| Compound | Space group | Case | Functional | Remark | Result |
|---|---|---|---|---|---|
| W₂TiMoS₈ | Pmm2, no. 25 | neutral S vacancy (V_{S}) (next to 1 Mo and 2 W), simulation box of 24 atoms | r2SCAN-L | - | electronic DOS in a window of about ±0.4 eV centered on the Fermi energy 0.335 states/eV per atom |
| TiNb2Mo4Al | R-3m | Cr substituting for Mo (14-fold site), 1 in 16 | GGA-PBEsol | - | electronic DOS in a window of about ±0.4 eV centered on the Fermi energy 0.980 states/eV per atom; spin polarisation near the Fermi level -1.09 %; total magnetic moment per cell 0.853 μ_B; maximum site-projected spin moment 0.948 μ_B |
| MgMnIn₄Se₈ | R3m, no. 160 | substitutional S on the Se site (S_{Se}) (next to 3 In and 1 Mg), 1 of 16 replaced | r2SCAN+rVV10 | not the ground state | electronic DOS in a window of about ±0.4 eV centered on the Fermi energy 0.098 states/eV per atom; spin polarisation near the Fermi level 92.68 %; total magnetic moment per cell 9.971 μ_B; maximum site-projected spin moment 4.499 μ_B |
| CaMg₃ | P6₃/mmc, no. 194 | substitutional Sr on the Ca site (Sr_{Ca}), 1 of 12 replaced | r²SCAN | - | electronic DOS in a window of about ±0.4 eV centered on the Fermi energy 0.554 states/eV per atom |
| Rh₄Zn₃Sb | I4/mmm, no. 139 | substitutional Si on the Sb site (Si_{Sb}), 1 of 4 replaced | MS1 | - | electronic DOS in a window of about ±0.4 eV centered on the Fermi energy 0.253 states/eV per atom |
| Mo3P | I-42m | Se substituting for P, 25% Se | r²SCAN | - | electronic DOS in a window of about ±0.4 eV centered on the Fermi energy 0.698 states/eV per atom |
| LaPtNi₂ | C2/m, no. 12 | neutral La vacancy (V_{La}) (20-fold site), simulation box of 36 atoms | r2SCAN+rVV10 | - | electronic DOS in a window of about ±0.4 eV centered on the Fermi energy 0.694 states/eV per atom; spin polarisation near the Fermi level -34.34 %; total magnetic moment per cell 5.758 μ_B; maximum site-projected spin moment 0.536 μ_B |
| SrRuCoAs2 | I-4m2 | - | SCAN+rVV10 | - | electronic DOS in a window of about ±0.4 eV centered on the Fermi energy 0.397 states/eV per atom |
| TaMnIrRh | I-4m2, no. 119 | substitutional Co on the Mn site (Co_{Mn}), 1 of 8 replaced | GGA-PBEsol | - | electronic DOS in a window of about ±0.4 eV centered on the Fermi energy 0.850 states/eV per atom; spin polarisation near the Fermi level 2.42 %; total magnetic moment per cell 0.914 μ_B; maximum site-projected spin moment 3.179 μ_B |
| TiHf₅Zr₃ | P-62m, no. 189 | - | OFR2 | - | electronic DOS in a window of about ±0.4 eV centered on the Fermi energy 0.959 states/eV per atom; alloy formation enthalpy from the P6/mmm parent compounds TiZr₈ and TiHf₈ -13.73 meV atom⁻¹ |
| Hf₆PtSn | Pm-3, no. 200 | substitutional Ir on the Pt site (Ir_{Pt}), 1 of 4 replaced | GGA-PBEsol | - | electronic DOS in a window of about ±0.4 eV centered on the Fermi energy 0.981 states/eV per atom |
| Ga₂AlN₂As | P3m1, no. 156 | substitutional S on the As site (S_{As}) (next to 1 Al and 3 Ga), 25% S doping | HSE | doubtful: the cells may differ in a second way, such as a distortion that only some of them made, so their differences needn't come from the stated change | electronic DOS in a window of about ±0.4 eV centered on the Fermi energy 0.090 states/eV per atom |
| TaNi | P63/mmc | - | DFT-LDA | - | electronic DOS in a window of about ±0.4 eV centered on the Fermi energy 1.113 states/eV per atom |
| Ti₃Nb₃C₂N₄ | Pm, no. 6 | neutral N vacancy (V_{N}) (next to 5 Nb and 1 Ti), simulation box of 24 atoms | BLYP | - | electronic DOS in a window of about ±0.4 eV centered on the Fermi energy 0.399 states/eV per atom |
| A15 V₃Ge | - | substitutional Cd on the Ge site (Cd_{Ge}), 1 of 8 replaced | GGA-PBEsol | - | electronic DOS in a window of about ±0.4 eV centered on the Fermi energy 1.229 states/eV per atom |
| Sc₄Li₂AlGa₃ | Amm2, no. 38 | - | GGA-PBEsol | - | electronic DOS in a window of about ±0.4 eV centered on the Fermi energy 0.736 states/eV per atom; frequency of the highest optical mode at Γ in the computed cell 425.3 cm^-1; alloy formation enthalpy from the P4/mbm parent compounds Sc₂LiGa₂ and Sc₂LiAl₂ 0.577 meV atom⁻¹ |
| Mg₃Ga | Pmmn, no. 59 | substitutional Sn on the Ga site (Sn_{Ga}), 1 of 8 replaced | DFT-LDA | - | electronic DOS in a window of about ±0.4 eV centered on the Fermi energy 0.397 states/eV per atom |
| AgZn₂MnS₄ | I-42m, no. 121 | substitutional Sb on the S site (Sb_{S}), 1 of 16 replaced | DFT-LDA | - | electronic DOS in a window of about ±0.4 eV centered on the Fermi energy 0.291 states/eV per atom; spin polarisation near the Fermi level 80.04 %; total magnetic moment per cell 15 μ_B; maximum site-projected spin moment 3.744 μ_B |
| URhGa | P-62m, no. 189 | - | TM | - | electronic DOS in a window of about ±0.4 eV centered on the Fermi energy 1.319 states/eV per atom; spin polarisation near the Fermi level 47.53 %; maximum site-projected spin moment 1.844 μ_B |
| TiNb₆Ga | Amm2, no. 38 | substitutional W on the Ti site (W_{Ti}), 1 of 4 replaced | HSE | - | electronic DOS in a window of about ±0.4 eV centered on the Fermi energy 0.810 states/eV per atom |
| Ba₃LaTa₂O₉ | P-3m1, no. 164 | substitutional Nb on the Ta site (Nb_{Ta}), 1 of 6 replaced | r²SCAN | - | electronic DOS in a window of about ±0.4 eV centered on the Fermi energy 0.214 states/eV per atom |
| α-wolfram | - | substitutional Cd (Cd_{W}), 1 of 32 replaced | r2SCAN+rVV10 | - | electronic DOS in a window of about ±0.4 eV centered on the Fermi energy 0.407 states/eV per atom |
| GeSi₄C₂ | Cm, no. 8 | - | GGA-PBEsol | - | electronic DOS in a window of about ±0.4 eV centered on the Fermi energy 0.207 states/eV per atom |
| HfZr₂TaN₄ | P3m1, no. 156 | neutral Hf vacancy (V_{Hf}), simulation box of 32 atoms | HSE | - | electronic DOS in a window of about ±0.4 eV centered on the Fermi energy 0.175 states/eV per atom |